Computed values

r²SCAN predicts that an In atom (neighbours O at 2.08, 2.09, 2.12, 2.14 and 2.24 Å; nearest metal Zn at 3.12 Å; 4.13 Å from the defect) at an O vacancy (charge +1; the missing O was bonded to 1 In and 2 Ga; nearest metals Ga at 1.8 Å, In at 1.9 Å, Ga at 2.8 Å, Ga at 3.2 Å and Ga at 3.6 Å) in In-Ga-Zn oxide (amorphous, 2:3:1 metal atomic ratio) (remark: not checked against measurements; a learned potential made the glass; this method's Ga and In couplings were 30 to 70% too small in two measured radicals; the isotropic part lacks core polarization; this form is never the stable one in HSE06) has an isotropic hyperfine parameter a for In-115 of -31.2 MHz, a principal ¹¹⁵In hyperfine coupling constant of least magnitude of -30.8 MHz, a principal value of A(¹¹⁵In) with the second-largest magnitude of -31.2 MHz and a ¹¹⁵In HFCC (largest-magnitude principal component) of -31.6 MHz.

LAK on r2SCAN geometries gives an In atom (neighbours O at 2.03, 2.05, 2.08, 2.11 and 2.54 Å; nearest metal Zn at 3.05 Å; 3.33 Å from the defect) at an O vacancy (charge +1; the missing O was bonded to 3 In and 1 Zn; nearest metals In at 1.6 Å, In at 2.0 Å, In at 2.8 Å, Zn at 2.8 Å and Zn at 3.3 Å) in amorphous InGaZnO4 of low density (5.24 g/cm³) (remark: not checked against measurements; a learned potential made the glass; the isotropic part lacks core polarization; this form is never the stable one in HSE06) an isotropic hyperfine parameter a for In-115 of 36.5 MHz, a principal ¹¹⁵In hyperfine coupling constant of least magnitude of 34.2 MHz, a principal value of A(¹¹⁵In) with the second-largest magnitude of 34.6 MHz and a ¹¹⁵In HFCC (largest-magnitude principal component) of 40.8 MHz.

r²SCAN gives an In atom (neighbours O at 2.17, 2.18, 2.20, 2.20, 2.20 and 2.26 Å; nearest metal Zn at 3.16 Å; 5.67 Å from the defect) at an O vacancy holding one H (charge 0; as H on metal; the missing O was bonded to 2 In and 1 Zn; nearest metals Zn at 1.8 Å, In at 2.1 Å, In at 2.3 Å, In at 3.4 Å and Zn at 3.4 Å) in In-Ga-Zn oxide (amorphous, 2:1:3 metal atomic ratio) (remark: not checked against measurements; a learned potential made the glass; it may ionize in a larger cell; this method's Ga and In couplings were 30 to 70% too small in two measured radicals; the isotropic part lacks core polarization; this form is never the stable one in HSE06) an isotropic hyperfine parameter a for In-115 of 97.0 MHz, a principal ¹¹⁵In hyperfine coupling constant of least magnitude of 94.0 MHz, a principal value of A(¹¹⁵In) with the second-largest magnitude of 94.0 MHz and a ¹¹⁵In HFCC (largest-magnitude principal component) of 102 MHz.

LAK on r2SCAN geometries gives an In atom (neighbours O at 2.06, 2.08, 2.15, 2.21, 2.25 and 2.57 Å; nearest metal In at 3.11 Å; 5.37 Å from the defect) at an O vacancy (charge +1; the missing O was bonded to 3 In and 1 Ga; nearest metals In at 1.9 Å, In at 2.1 Å, Ga at 2.2 Å, In at 2.7 Å and Ga at 3.3 Å) in amorphous InGaO_x (In/Ga = 2/1) (remark: not checked against measurements; a learned potential made the glass; the isotropic part lacks core polarization; this form is never the stable one in HSE06) an isotropic hyperfine parameter a for In-115 of 44.7 MHz, a principal ¹¹⁵In hyperfine coupling constant of least magnitude of 42.5 MHz, a principal value of A(¹¹⁵In) with the second-largest magnitude of 42.8 MHz and a ¹¹⁵In HFCC (largest-magnitude principal component) of 48.7 MHz.

LAK on r2SCAN geometries predicts that an In atom (neighbours O at 2.10, 2.10, 2.15, 2.24, 2.25 and 2.32 Å; nearest metal Ga at 2.92 Å; 4.6 Å from the defect) at interstitial H (charge 0; as H on metal; nearest metals Ga at 2.2 Å, In at 2.8 Å, Ga at 2.8 Å, Ga at 3.0 Å and Ga at 3.1 Å) in amorphous InGaO_x (In/Ga = 1/5) (remark: a learned potential made the glass; the structure isn't a minimum in HSE06; the isotropic part lacks core polarization; this form is never the stable one in HSE06) has an isotropic hyperfine parameter a for In-115 of 36.9 MHz, a principal ¹¹⁵In hyperfine coupling constant of least magnitude of 34.3 MHz, a principal value of A(¹¹⁵In) with the second-largest magnitude of 34.6 MHz and a ¹¹⁵In HFCC (largest-magnitude principal component) of 41.8 MHz.

HSE06 on r2SCAN geometries predicts that an In atom (neighbours O at 2.06, 2.07, 2.13, 2.18 and 2.21 Å; nearest metal Ga at 3.08 Å; 4.65 Å from the defect) at an O vacancy (charge +1; the missing O was bonded to 1 In and 3 Ga; nearest metals Ga at 1.8 Å, Ga at 2.1 Å, Ga at 2.5 Å, In at 2.5 Å and Ga at 3.2 Å) in In-Ga-Zn oxide (amorphous, 1:4:1 metal atomic ratio) (remark: not checked against measurements; a learned potential made the glass; this method's Ga and In couplings were 30 to 70% too small in two measured radicals; the isotropic part lacks core polarization; this form is never the stable one in HSE06) has an isotropic hyperfine parameter a for In-115 of 91.0 MHz, a principal ¹¹⁵In hyperfine coupling constant of least magnitude of 89.0 MHz, a principal value of A(¹¹⁵In) with the second-largest magnitude of 90.0 MHz and a ¹¹⁵In HFCC (largest-magnitude principal component) of 93.0 MHz.

r²SCAN gives an In atom (neighbours O at 2.13, 2.20, 2.21, 2.23, 2.23 and 2.25 Å; nearest metal Zn at 3.08 Å; 4.31 Å from the defect) at interstitial H (charge 0; as H on metal; nearest metals Zn at 1.7 Å, In at 2.5 Å, Ga at 2.6 Å, In at 2.7 Å and In at 2.7 Å) in In-Ga-Zn oxide (amorphous, 2:1:1 metal atomic ratio) (remark: a learned potential made the glass; this method's Ga and In couplings were 30 to 70% too small in two measured radicals; the isotropic part lacks core polarization; this form is never the stable one in HSE06) an isotropic hyperfine parameter a for In-115 of -48.2 MHz, a principal ¹¹⁵In hyperfine coupling constant of least magnitude of -45.5 MHz, a principal value of A(¹¹⁵In) with the second-largest magnitude of -49.1 MHz and a ¹¹⁵In HFCC (largest-magnitude principal component) of -49.9 MHz.

LAK on r2SCAN geometries gives an In atom (neighbours O at 2.10, 2.14, 2.16, 2.20, 2.38 and 2.47 Å; nearest metal In at 3.17 Å; 4.55 Å from the defect) at an O vacancy (charge +1; the missing O was bonded to 1 In and 2 Ga; nearest metals Ga at 1.7 Å, In at 2.1 Å, Ga at 2.4 Å, Ga at 2.7 Å and Ga at 3.5 Å) in amorphous In-Ga oxide (In:Ga = 3:1) (remark: not checked against measurements; a learned potential made the glass; the isotropic part lacks core polarization; this form is never the stable one in HSE06) an isotropic hyperfine parameter a for In-115 of 58.7 MHz, a principal ¹¹⁵In hyperfine coupling constant of least magnitude of 55.9 MHz, a principal value of A(¹¹⁵In) with the second-largest magnitude of 56.4 MHz and a ¹¹⁵In HFCC (largest-magnitude principal component) of 63.7 MHz.

LAK on r2SCAN geometries gives an In atom (neighbours O at 2.03, 2.11, 2.13 and 2.18 Å; nearest metal In at 3.23 Å; 2.34 Å from the defect) at an O vacancy (charge +1; the missing O was bonded to 3 In; nearest metals In at 2.0 Å, In at 2.0 Å, In at 2.3 Å, Zn at 3.4 Å and Zn at 3.5 Å) in amorphous InZnO_x (In/Zn = 5/1) (remark: not checked against measurements; a learned potential made the glass; it may ionize in a larger cell; the isotropic part lacks core polarization; this form is never the stable one in HSE06) an isotropic hyperfine parameter a for In-115 of 341 MHz, a principal ¹¹⁵In hyperfine coupling constant of least magnitude of 331 MHz, a principal value of A(¹¹⁵In) with the second-largest magnitude of 332 MHz and a ¹¹⁵In HFCC (largest-magnitude principal component) of 360 MHz.

LAK on r2SCAN geometries predicts that an In atom (neighbours O at 2.05, 2.09, 2.12, 2.21 and 2.36 Å; nearest metal Ga at 3.34 Å; 2.26 Å from the defect) at an O vacancy (charge +1; the missing O was bonded to 3 In; nearest metals In at 1.9 Å, In at 2.2 Å, In at 2.3 Å, Ga at 3.0 Å and Zn at 3.1 Å) in In-Ga-Zn oxide (amorphous, 4:2:3 metal atomic ratio) (remark: not checked against measurements; a learned potential made the glass; it may ionize in a larger cell; the isotropic part lacks core polarization; this form is never the stable one in HSE06) has an isotropic hyperfine parameter a for In-115 of 245 MHz, a principal ¹¹⁵In hyperfine coupling constant of least magnitude of 229 MHz, a principal value of A(¹¹⁵In) with the second-largest magnitude of 232 MHz and a ¹¹⁵In HFCC (largest-magnitude principal component) of 275 MHz.

HSE06 on r2SCAN geometries predicts that an In atom (neighbours O at 2.10, 2.12, 2.20, 2.35, 2.37 and 2.39 Å; nearest metal Zn at 3.06 Å; 5.04 Å from the defect) at interstitial H (charge 0; as H on metal; nearest metals Zn at 1.7 Å, Zn at 1.8 Å, Ga at 2.9 Å, In at 3.0 Å and Zn at 3.1 Å) in In-Ga-Zn oxide (amorphous, 5:1:6 metal atomic ratio) (remark: a learned potential made the glass; the structure isn't a minimum in HSE06; this method's Ga and In couplings were 30 to 70% too small in two measured radicals; the isotropic part lacks core polarization; this form is never the stable one in HSE06) has an isotropic hyperfine parameter a for In-115 of -62.8 MHz, a principal ¹¹⁵In hyperfine coupling constant of least magnitude of -61.4 MHz, a principal value of A(¹¹⁵In) with the second-largest magnitude of -63.4 MHz and a ¹¹⁵In HFCC (largest-magnitude principal component) of -63.7 MHz.

r²SCAN predicts that an In atom (neighbours O at 2.12, 2.14, 2.15 and 2.19 Å; nearest metal Zn at 3.10 Å; 2.06 Å from the defect) with the most spin in its sphere at an O vacancy (charge +1; the missing O was bonded to 3 In; nearest metals In at 2.1 Å, In at 2.2 Å, In at 2.3 Å, Ga at 3.0 Å and Ga at 3.4 Å) in In-Ga-Zn oxide (amorphous, 3:2:1 metal atomic ratio) (remark: not checked against measurements; a learned potential made the glass; it may ionize in a larger cell; this method's Ga and In couplings were 30 to 70% too small in two measured radicals; the isotropic part lacks core polarization; this form is never the stable one in HSE06) has an isotropic hyperfine parameter a for In-115 of 2486 MHz, a principal ¹¹⁵In hyperfine coupling constant of least magnitude of 2420 MHz, a principal value of A(¹¹⁵In) with the second-largest magnitude of 2423 MHz and a ¹¹⁵In HFCC (largest-magnitude principal component) of 2615 MHz.

HSE06 on r2SCAN geometries predicts that an In atom (neighbours O at 2.14, 2.15, 2.16, 2.18, 2.18 and 2.23 Å; nearest metal Ga at 3.04 Å; 4.71 Å from the defect) at an O vacancy (charge +1; the missing O was bonded to 2 In and 1 Ga; nearest metals Ga at 1.7 Å, In at 1.9 Å, In at 2.7 Å, Ga at 3.1 Å and Ga at 3.3 Å) in amorphous In-Ga oxide (In:Ga = 1:1) (remark: not checked against measurements; a learned potential made the glass; this method's Ga and In couplings were 30 to 70% too small in two measured radicals; the isotropic part lacks core polarization; this form is never the stable one in HSE06) has an isotropic hyperfine parameter a for In-115 of 50.7 MHz, a principal ¹¹⁵In hyperfine coupling constant of least magnitude of 47.9 MHz, a principal value of A(¹¹⁵In) with the second-largest magnitude of 48.0 MHz and a ¹¹⁵In HFCC (largest-magnitude principal component) of 56.2 MHz.

HSE06 on r2SCAN geometries predicts that an In atom (neighbours O at 2.06, 2.14, 2.15, 2.22 and 2.24 Å; nearest metal Zn at 2.90 Å; 3.84 Å from the defect) at interstitial H (charge 0; as H on metal; nearest metals Zn at 1.8 Å, Zn at 1.8 Å, Zn at 2.9 Å, Zn at 3.1 Å and In at 3.6 Å) in amorphous InZnO_x (In/Zn = 1/1) (remark: a learned potential made the glass; this method's Ga and In couplings were 30 to 70% too small in two measured radicals; the isotropic part lacks core polarization; this form is never the stable one in HSE06) has an isotropic hyperfine parameter a for In-115 of -72.4 MHz, a principal ¹¹⁵In hyperfine coupling constant of least magnitude of -70.4 MHz, a principal value of A(¹¹⁵In) with the second-largest magnitude of -72.7 MHz and a ¹¹⁵In HFCC (largest-magnitude principal component) of -73.9 MHz.

r²SCAN gives an In atom (neighbours O at 2.04, 2.17, 2.25 and 2.40 Å; nearest metal Zn at 3.09 Å; 1.6 Å from the defect) with the most spin in its sphere at an O vacancy (charge +1; the missing O was bonded to 2 In and 1 Ga; nearest metals In at 1.6 Å, In at 2.3 Å, Ga at 2.8 Å, Zn at 3.3 Å and Ga at 3.4 Å) in amorphous In-Ga-Zn oxide (In:Ga:Zn = 1:3:2) (remark: not checked against measurements; a learned potential made the glass; this method's Ga and In couplings were 30 to 70% too small in two measured radicals; the isotropic part lacks core polarization; this form is never the stable one in HSE06) an isotropic hyperfine parameter a for In-115 of 4344 MHz, a principal ¹¹⁵In hyperfine coupling constant of least magnitude of 4249 MHz, a principal value of A(¹¹⁵In) with the second-largest magnitude of 4252 MHz and a ¹¹⁵In HFCC (largest-magnitude principal component) of 4531 MHz.

r²SCAN predicts that an In atom (neighbours O at 2.04, 2.04, 2.13, 2.15 and 2.59 Å; nearest metal In at 3.12 Å; 3.61 Å from the defect) at an O vacancy holding one H (charge 0; as H on metal; the missing O was bonded to 2 In and 1 Zn; nearest metals Zn at 1.8 Å, In at 2.1 Å, In at 2.4 Å, Zn at 2.9 Å and Ga at 3.6 Å) in In-Ga-Zn oxide (amorphous, 2:1:2 metal atomic ratio) (remark: not checked against measurements; a learned potential made the glass; this method's Ga and In couplings were 30 to 70% too small in two measured radicals; the isotropic part lacks core polarization; this form is never the stable one in HSE06) has an isotropic hyperfine parameter a for In-115 of -25.7 MHz, a principal ¹¹⁵In hyperfine coupling constant of least magnitude of -24.0 MHz, a principal value of A(¹¹⁵In) with the second-largest magnitude of -26.4 MHz and a ¹¹⁵In HFCC (largest-magnitude principal component) of -26.8 MHz.

LAK on r2SCAN geometries predicts that an In atom (neighbours O at 2.08, 2.10, 2.13, 2.16, 2.21 and 2.47 Å; nearest metal In at 3.12 Å; 5.01 Å from the defect) at an O vacancy (charge +1; the missing O was bonded to 2 In, 1 Ga and 1 Zn; nearest metals In at 1.7 Å, In at 1.9 Å, Ga at 2.2 Å, Zn at 3.0 Å and Ga at 3.4 Å) in In-Ga-Zn oxide (amorphous, 3:1:2 metal atomic ratio) (remark: not checked against measurements; a learned potential made the glass; it may ionize in a larger cell; the isotropic part lacks core polarization; this form is never the stable one in HSE06) has an isotropic hyperfine parameter a for In-115 of 39.7 MHz, a principal ¹¹⁵In hyperfine coupling constant of least magnitude of 37.8 MHz, a principal value of A(¹¹⁵In) with the second-largest magnitude of 38.1 MHz and a ¹¹⁵In HFCC (largest-magnitude principal component) of 43.2 MHz.

LAK on r2SCAN geometries gives an In atom (neighbours O at 2.10, 2.15, 2.15, 2.16 and 2.28 Å; nearest metal Ga at 3.01 Å; 2.02 Å from the defect) at an O vacancy (charge +1; the missing O was bonded to 2 In and 2 Ga; nearest metals Ga at 1.7 Å, In at 2.0 Å, In at 2.4 Å, Ga at 2.5 Å and Ga at 3.4 Å) in amorphous InGaO_x (In/Ga = 1/2) (remark: not checked against measurements; a learned potential made the glass; the isotropic part lacks core polarization; this form is never the stable one in HSE06) an isotropic hyperfine parameter a for In-115 of 1013 MHz, a principal ¹¹⁵In hyperfine coupling constant of least magnitude of 955 MHz, a principal value of A(¹¹⁵In) with the second-largest magnitude of 960 MHz and a ¹¹⁵In HFCC (largest-magnitude principal component) of 1125 MHz.

r²SCAN predicts that an In atom (neighbours O at 2.03, 2.13, 2.23 and 2.26 Å; nearest metal Zn at 2.82 Å; 2.15 Å from the defect) with the most spin in its sphere at an O vacancy (charge +1; the missing O was bonded to 1 In, 1 Ga and 1 Zn; nearest metals In at 2.1 Å, Ga at 2.2 Å, Zn at 2.4 Å, Zn at 3.2 Å and Ga at 3.2 Å) in In-Ga-Zn oxide (amorphous, 1:3:6 metal atomic ratio) (remark: not checked against measurements; a learned potential made the glass; it may ionize in a larger cell; this method's Ga and In couplings were 30 to 70% too small in two measured radicals; the isotropic part lacks core polarization; this form is never the stable one in HSE06) has an isotropic hyperfine parameter a for In-115 of 4469 MHz, a principal ¹¹⁵In hyperfine coupling constant of least magnitude of 4385 MHz, a principal value of A(¹¹⁵In) with the second-largest magnitude of 4387 MHz and a ¹¹⁵In HFCC (largest-magnitude principal component) of 4634 MHz.

HSE06 on r2SCAN geometries gives an In atom (neighbours O at 2.07, 2.07, 2.15 and 2.19 Å; H at 2.00 Å; nearest metal Zn at 3.03 Å; 2.0 Å from the defect) at an O vacancy holding one H (charge 0; as H on metal; the missing O was bonded to 2 In and 1 Zn; nearest metals In at 2.3 Å, Zn at 2.5 Å, Zn at 2.6 Å, In at 2.7 Å and In at 2.8 Å) in amorphous InZnO_x (In/Zn = 1/5) (remark: not checked against measurements; a learned potential made the glass; the structure isn't a minimum in HSE06; this method's Ga and In couplings were 30 to 70% too small in two measured radicals; the isotropic part lacks core polarization; this form is never the stable one in HSE06) an isotropic hyperfine parameter a for In-115 of 41.0 MHz, a principal ¹¹⁵In hyperfine coupling constant of least magnitude of 35.1 MHz, a principal value of A(¹¹⁵In) with the second-largest magnitude of 35.5 MHz and a ¹¹⁵In HFCC (largest-magnitude principal component) of 52.6 MHz.

LAK on r2SCAN geometries gives an In atom (neighbours O at 2.08, 2.11, 2.14, 2.16 and 2.27 Å; nearest metal Ga at 3.04 Å; 2.88 Å from the defect) at interstitial H (charge 0; as H on metal; nearest metals Zn at 1.7 Å, Zn at 2.0 Å, In at 2.9 Å, In at 3.0 Å and In at 3.2 Å) in In-Ga-Zn oxide (amorphous, 3:1:1 metal atomic ratio) (remark: a learned potential made the glass; the structure isn't a minimum in HSE06; the isotropic part lacks core polarization; this form is never the stable one in HSE06) an isotropic hyperfine parameter a for In-115 of -53.5 MHz, a principal ¹¹⁵In hyperfine coupling constant of least magnitude of -51.9 MHz, a principal value of A(¹¹⁵In) with the second-largest magnitude of -52.7 MHz and a ¹¹⁵In HFCC (largest-magnitude principal component) of -55.9 MHz.

HSE06 on r2SCAN geometries gives an In atom (neighbours O at 2.03, 2.05, 2.09, 2.18 and 2.30 Å; nearest metal In at 3.13 Å; 3.71 Å from the defect) at an O vacancy (charge +1; the missing O was bonded to 1 In and 2 Zn; nearest metals Zn at 1.8 Å, In at 2.1 Å, Zn at 2.5 Å, In at 3.5 Å and In at 3.5 Å) in amorphous InZnO_x (In/Zn = 2/1) (remark: not checked against measurements; a learned potential made the glass; this method's Ga and In couplings were 30 to 70% too small in two measured radicals; the isotropic part lacks core polarization; this form is never the stable one in HSE06) an isotropic hyperfine parameter a for In-115 of -26.6 MHz, a principal ¹¹⁵In hyperfine coupling constant of least magnitude of -25.9 MHz, a principal value of A(¹¹⁵In) with the second-largest magnitude of -26.2 MHz and a ¹¹⁵In HFCC (largest-magnitude principal component) of -27.7 MHz.

HSE06 on r2SCAN geometries gives an In atom (neighbours O at 2.08, 2.09, 2.13, 2.15 and 2.15 Å; nearest metal Zn at 2.88 Å; 4.83 Å from the defect) at an O vacancy (charge +1; the missing O was bonded to 1 In and 2 Zn; nearest metals Zn at 1.6 Å, Zn at 1.7 Å, Zn at 2.7 Å, In at 3.0 Å and In at 3.1 Å) in amorphous In-Ga-Zn oxide (In:Ga:Zn = 1:1:4) (remark: not checked against measurements; a learned potential made the glass; it may ionize in a larger cell; this method's Ga and In couplings were 30 to 70% too small in two measured radicals; the isotropic part lacks core polarization; this form is never the stable one in HSE06) an isotropic hyperfine parameter a for In-115 of 49.6 MHz, a principal ¹¹⁵In hyperfine coupling constant of least magnitude of 48.7 MHz, a principal value of A(¹¹⁵In) with the second-largest magnitude of 49.0 MHz and a ¹¹⁵In HFCC (largest-magnitude principal component) of 51.2 MHz.